First-principles data

Calculations on La₂Pt₆Si (P4mm) with LDA yield a bulk modulus B_0 of 176 GPa.
Calculations on Co3NiPt5 (Imm2) with r2SCAN yield a bulk modulus B_0 of 227 GPa.
Calculations on CaSmHf₃N₅ (P6₃mc) with r2SCAN yield a bulk modulus B_0 of 204 GPa.
With r2SCAN+U, we obtain for ZnMo2O4 (C2/c) a bulk modulus B_0 of 168 GPa.
With r2SCAN, we obtain for FeCoB₈ (P2/m) a bulk modulus B_0 of 272 GPa.
Calculations on Be4Sb2Te3 (I41/amd) with r2SCAN+rVV10 yield a bulk modulus B_0 of 59 GPa.
With r2SCAN+rVV10, we obtain for FrTh2As3 (P-6m2) a bulk modulus B_0 of 50 GPa.
Calculations on Ti2Cd2B3 (P-3m1) with r2SCAN+rVV10 yield a bulk modulus B_0 of 142 GPa.
With r2SCAN, we obtain for Na2HgGeO4 (C2/c) a bulk modulus B_0 of 59 GPa.
With r2SCAN+rVV10, we obtain for D022 TaAl3 (I4/mmm) a bulk modulus B_0 of 145 GPa.
With r2SCAN+U, we obtain for Cu3Ni2SbO6 (C2/m) a bulk modulus B_0 of 148 GPa.
With r2SCAN, we obtain for WSi (P4/mmm) a bulk modulus B_0 of 257 GPa.
With r2SCAN, we obtain for Ta5PtZn2 (P-4m2) a bulk modulus B_0 of 198 GPa.
Calculations on RbSc₃O₅ (R32) with r2SCAN yield a bulk modulus B_0 of 119 GPa.
Calculations on TaFeGe (F-43m) with r2SCAN yield a bulk modulus B_0 of 177 GPa.
Calculations on Co₈Pt₁₆BP₃ (P4/mmm) with r2SCAN yield a bulk modulus B_0 of 225 GPa.
Calculations on Li₆Cu₄MgZn₄Si₅S₂₀ (I-4) with r2SCAN yield a bulk modulus B_0 of 62 GPa.
With r2SCAN, we obtain for Mg6Zn5In2Sb2O18F2 (I-4) a bulk modulus B_0 of 140 GPa.
With r2SCAN, we obtain for HfZr₇AgAl₂Pb₄N₄ (Pm) a bulk modulus B_0 of 99 GPa.
Calculations on CsBaSrLaMg₄Be₄Al₈N₁₆ (I-4) with r2SCAN yield a bulk modulus B_0 of 145 GPa.
Calculations on CsPt8Si8 (P422) with r2SCAN yield a bulk modulus B_0 of 130 GPa.
Calculations on LiInSiTeSe₃ (P1) with r2SCAN+rVV10 yield a bulk modulus B_0 of 26 GPa.
With r2SCAN, we obtain for TiV₂Tc₃ (Cmmm) a bulk modulus B_0 of 251 GPa.
Calculations on Cu3W2O8 (P-1) with r2SCAN yield a bulk modulus B_0 of 90 GPa.